linear response in PBEsol run on SrPt₃P (P4mm) finished: electron-phonon mass enhancement parameter λ = 0.87
r2SCAN meta-GGA run on ZrBeB (P6̄m2) finished: crystal density = 5.24 g/cm³, energy relative to competing phases = 19 meV/atom, DOS(E_F) = 0.35 per eV per atom
r2SCAN meta-GGA run on YBO₂Se (Cmc2₁) finished: mean atomic volume = 19.4 Å³ per atom
r2SCAN+rVV10 run on CuMg₂IBr₄ (P2₁/m) finished: average electron effective mass = 0.35 m₀
r2SCAN meta-GGA run on BiTiSbO₆ (P312) finished: theoretical minimum direct energy gap = 2.21 eV
HSE06 hybrid DFT run on NaHTeO₃ (P1̄) finished: static dielectric constant ε_0 = 5.5
PBEsol with the coupling to phonons run on Y₂RhAg (P4/mmm) finished: Sommerfeld coefficient = 7.88 mJ/(mol K²)
r2SCAN+rVV10 run on BaMg₂CoH₈ (Pmmm) finished: theoretical E_g = 0.00 eV
r2SCAN meta-GGA run on PaReO₆ (R3̄) finished: mean atomic volume = 15.4 Å³ per atom
r2SCAN meta-GGA run on GaBAs₂ (I4̄2d) finished: crystal density = 5.40 g/cm³, energy relative to competing phases = 114 meV/atom, E_coh = 3.87 eV atom⁻¹
r2SCAN+rVV10 run on CsCaICl₂ (I4/mcm) finished: theoretical E_g = 5.27 eV
r2SCAN+D4 run on NbSeCl (P3̄m1), temperature: 300 finished: vdW-corrected r2SCAN phonon thermal conductivity κ_ph in the direction of best heat conduction at 300 K = 40.4 W/mK, lattice thermal conductivity along the least conductive direction at 300 K (BTE, r2SCAN) = 1.35 W/mK, κ_lat anisotropy (most conductive over least conductive direction) at T = 300 K in r2SCAN with a dispersion correction = 30.0, lattice contribution to the thermal conductivity at 300 K (directional average, single isotope per element, r2SCAN + BTE) = 28.84 W/mK, mean relative phonon linewidth at 300 K (dispersion-corrected r2SCAN) = 0.4 %, r2SCAN BTE coherent share of κ_lat at 300 K = 0.0 %
r2SCAN meta-GGA run on BaAu₂H₄ (P3̄m1) finished: total magnetic moment per atom = 0.00 μB per atom
PBEsol, quasi-harmonic to first order run on Zr₇B₁₀N₂ (R3̄m) finished: average linear thermal expansion coefficient at 300 K (PBEsol) = 5.1 ×10⁻⁶ K⁻¹, linear thermal expansivity α averaged from 300 K to 1000 K using the PBEsol functional = 6.7 ×10⁻⁶ K⁻¹, average Grüneisen parameter at 300 K (PBEsol) = 1.44, (∂P/∂T)_V at 300 K from PBEsol = 3.77 MPa/K
r2SCAN meta-GGA run on SrMgZn₄P₄ (P3̄m1) finished: high-frequency dielectric constant = 10.09, wavenumber of the lowest optical phonon at the Γ point = 55 1/cm, highest phonon frequency at Γ with the non-analytical term correction = 334 1/cm, average frequency ω_avg of the polar lattice vibrations = 147 1/cm
r2SCAN, of the electrons alone, at long wavelengths run on Zn(IO3)2 (P21) finished: n = 1.972, birefringence Δn = 0.158
r2SCAN+rVV10 run on Ba2GeSb4S10 (P42/mbc) (remark: without LO-TO splitting) finished: highest Γ-point phonon frequency = 402 1/cm
linear response in PBEsol run on ZnAl₂ (P3̄m1) finished: electron-phonon mass enhancement parameter λ = 0.48
HSE06 hybrid DFT run on MnGe₃Te₄ (P3m1) finished: theoretical E_g = 0.58 eV
r2SCAN meta-GGA run on chalcopyrite copper iron sulfide finished: crystal density = 4.23 g/cm³, energy relative to competing phases = -82 meV/atom, E_coh = 4.16 eV atom⁻¹ [expt.: density 4.088 g/cm³ (chalcopyrite, at STP)]
r2SCAN meta-GGA run on SrCa₂MgSn₂ (Pmm2) finished: total magnetic moment per atom = 0.00 μB per atom
r2SCAN+rVV10 run on RaBiO₂Br (I4₁/amd) finished: total magnetic moment per atom = 0.00 μB per atom
r2SCAN+rVV10 run on NaTlBi2 (P4/mmm) finished: total magnetic moment per atom = 0.00 μB per atom
r2SCAN+rVV10 run on matlockite-type BaBrF (P4/nmm) finished: formation energy from the elements = -3.48 eV atom⁻¹
r2SCAN meta-GGA run on SrMg₂Al₂ (I4/mmm) finished: theoretical E_g = 0.00 eV
HSE06 hybrid DFT run on Na₃(SeO₃)F (R3m) finished: theoretical minimum direct energy gap = 6.14 eV
the Bethe-Salpeter equation (on r2SCAN's bands) run on K2Ti3O7 (Aem2), gap: G0W0 finished: BSE binding energy of the lowest singlet exciton = 1.785 eV, energy of the first bright exciton relative to the lowest singlet exciton = 0.000 meV, energy difference ΔE between the first non-dark singlet state and the lowest singlet state = 0.000 meV, total oscillator strength f_tot of the first bright exciton = 0.20 per nm³, lowest bright exciton oscillator strength for optimally polarised light = 0.6 per nm³
r2SCAN, from the optical spectrum run on HfRuP (Pnma) finished: Drude plasma frequency = 2.80 eV
r2SCAN+rVV10 run on CaIn₄I₆ (P4/mnc) finished: crystal density = 5.14 g/cm³, energy relative to competing phases = 23 meV/atom, E_coh = 2.82 eV atom⁻¹
r2SCAN meta-GGA run on NaNbSe₂ (P6₃/mmc) finished: effective hole mass m_h* along the direction of largest mass = 0.94 m₀, VB1–VB2 splitting at the VBM = 0.86 eV, minimum energy separation to the next conduction band for states near the CBM = 0.56 eV, minimum VB1–VB2 splitting over states near the VBM = 0.54 eV
HSE06 hybrid DFT run on MgTeSe (P2₁3) finished: theoretical minimum direct energy gap = 2.27 eV
r2SCAN meta-GGA run on AlRhO₃ (P6₃/mmc) finished: pressure coefficient dν/dP of the highest optical mode at Γ = 5.59 cm⁻¹ per GPa, mode Grüneisen parameter γ_i for the highest zone-centre optical mode = 1.84, pressure coefficient of the highest-frequency Raman mode = 4.33 cm⁻¹ per GPa, lowest mode Grüneisen parameter among Γ-point phonons above 50 cm⁻¹ = 0.59, bulk modulus B under hydrostatic conditions = 244 GPa, frequency of the highest optical mode at q = 0 neglecting LO–TO splitting = 741 1/cm